Simulation summary

At the r2SCAN level, a (100) slab of tetragonal PbYb (space group P4/mmm) (top layer a half-occupied layer of Pb, then Yb) shows an average surface stress (fxx + fyy)/2 (positive in tension) of 0.0 N/m.
According to r²SCAN with HSE06 band edges, F substituting for S (F(S)) in monoclinic GaCuOS (space group P2_1/c) has a transition level (+/-) above Ev of 1.02 eV and a transition level (+/-) below Ec of 0.32 eV.